Within r²SCAN, a 2D form of Sn4Se3Te is found to have a CBM depth below vacuum of 3.2 eV.
A 2D form of SnMoS4 was studied in HSE, where its CBM depth below vacuum equals 5.8 eV.
Within r²SCAN, a 2D form of GeBiSbSe4 is found to have a CBM depth below vacuum of 4.7 eV.
A 2D form of Sn2SeTe was studied in rev-vdW-DF2, where its CBM depth below vacuum equals 3.8 eV.
A 2D form of WMo2S6 was studied in HISS, where its CBM depth below vacuum equals 4.3 eV.
Within DFT-LDA, a 2D form of InSe is found to have a CBM depth below vacuum of 4.5 eV.
A 2D form of CdSn5O6 (+1.6% biaxial strain in its plane) was studied in r2SCAN+rVV10 (remark: doubtful), where its CBM depth below vacuum equals 3.2 eV.
A 2D form of WMoO6 was studied in r²SCAN (remark: doubtful), where its CBM depth below vacuum equals 7.6 eV.
A 2D form of NpSO5 was studied in HISS, where its CBM depth below vacuum equals 4.8 eV.
A 2D form of GaB3N2P2 (+2% uniaxial strain in its plane, at right angles to a shortest lattice vector) was studied in HSE (remark: doubtful), where its CBM depth below vacuum equals 3.2 eV.
Within r²SCAN, a 2D form of Sb2SeS2 is found to have a CBM depth below vacuum of 4.2 eV.
A 2D form of AgP2BiSe6 was studied in GGA-PBEsol (remark: doubtful), where its CBM depth below vacuum equals 4.3 eV.
Within r²SCAN, a 2D form of Sn2GeSe6 (+0.5% biaxial strain in its plane) is found to have a CBM depth below vacuum of 5.5 eV.
A 2D form of Sn3S4Se2 (+0.75% biaxial strain in its plane) was studied in r²SCAN, where its CBM depth below vacuum equals 5.2 eV.
A 2D form of WMoS3Se was studied in GGA-PBEsol (remark: doubtful), where its CBM depth below vacuum equals 4.2 eV.
Within HLE17, a 2D form of Ge2SeTe (+0.75% biaxial strain in its plane) (remark: doubtful) is found to have a CBM depth below vacuum of 4.4 eV.